Calculated properties

Crystal & Space group & Case & Theory & Remark & Result \\
\hline
SrPd3Si & P4/nmm & neutral Sr vacancy, 40-atom cell & OFR2 & - & DOS within ~0.4 eV of E$_{F}$ 0.420 states/eV per atom \\
rhombohedral Ru$_{2}$Pt$_{3}$(10$\bar{1}$1) & R$\bar{3}$m, #166 & 9.4 Å thick film & DFT-PBEsol & - & surface energy γ 2.6 J/m² \\
trigonal Pd$_{6}$NiAu$_{2}$Sn$_{6}$ & P3m1, #156 & Ga$_{\mathrm{Sn}}$ (site 4 of 6), substituted fraction x = 1/18 & PET-OMat-S (machine-learned potential) & - & ΔE$_{sub}$ -0.3 eV \\
Sc2Zr3Zn2 & R3m & (11-20) surface, 9.5 Å film & r²SCAN+SOC & doubtful: it includes the strain energy of another functional's geometry & surface energy γ 1.5 J/m² \\